First-principles data

According to DFT-r2SCAN, Li2TlSe2 (space group I4/mmm) has an energy of formation of -0.85 eV/atom.